When the etch step (*O)2Si(OH)2 + HF(g) + HF(g) → (*O)2SiF(OH) + HF(g) + H2O(g) (HF replacing OH, with a second HF as the proton's relay) on α-quartz SiO2(0001) with 9.7 geminal silanols per nm² (1.44 nm² cell) is calculated with r2SCAN+rVV10 (remark: this method missed its lab check on barriers), the intrinsic barrier from the adsorbed state is 0.79 eV.
When the reaction GaCH3(g) + H* → GaH(CH3)* (insertion in a surface bond) at a surface Ge atom on (2×1) phase of H-covered Ge(001) (cell cross-section 2.56 nm² parallel to the surface) is calculated with r2SCAN+rVV10 (remark: not checked against measurements; a lower path may exist), the forward reaction barrier from the adsorbed state is 0.58 eV, the ΔE‡ measured from the infinitely separated reactants is -0.02 eV and the activation energy for the back reaction is 1.50 eV.
When the reaction N-SiH2Cl* + N → N-SiHCl* + NH (hydrogen abstraction by a radical; following N-H* + SiH2Cl2 → N-SiH2Cl* + HCl; the grafted Si is bonded to one NH of the surface) on β-Si3N4(0001) with 6.0 NH2 and 6.0 NH per nm² (1.50 nm² cell) is calculated with r2SCAN+rVV10 (remark: not checked against measurements), the barrier height ΔE‡ referenced to the adsorbed reactant state is 0.42 eV, the energy of the activated complex with the isolated reactants taken as zero is 0.31 eV, the reverse barrier from the adsorbed products is 0.22 eV and the overall barrier for reaction and desorption, taken as the largest uphill energy difference from any earlier to any later state is 0.44 eV.